Calculated properties

formula; space group; system; theory; result
Ga₃Al₃N₃As₂P; P31m; ε_biax = -2.4% in the (0001) plane; DFT (r2SCAN); "D(E) averaged from about 0.4 eV below to about 0.4 eV above E_F 0.098 states/eV per atom; total energy per atom referenced to zero strain 12.91 meV per atom; direction-averaged in-plane stress σ_ip (positive for tension) -5.481 GPa"
ordered In₀.₂₅Ga₀.₇₅Se₀.₇₅S₀.₂₅; P3m1; uniaxial strain ε = +1.5% along [0001]; PBE+D3(BJ); "lattice parameter a 3.789 Å; lattice parameter c 16.29 Å; theoretical density 4.862 g/cm³; average nearest-neighbor distance ⟨d_NN⟩ 2.483 Å; minimum first-shell coordination distance d_min of Ga 2.450 Å; maximum distance from Ga to its first-shell neighbors 2.630 Å"
ordered Mg₀.₂₅Cd₀.₂₅Zn₀.₅O; Pm; ε_biax = +2% in the (100) plane; DFT (PBE); "lattice parameter a 4.584 Å; b-axis length 3.411 Å; lattice parameter c 6.881 Å; theoretical density 5.116 g/cm³; average nearest-neighbor distance ⟨d_NN⟩ 2.031 Å; minimum first-shell coordination distance d_min of Zn 2.003 Å"
ordered Ta₀.₂₅Nb₀.₇₅C; Imm2; -; revPBE; cell volume per atom 11.8 Å³ per atom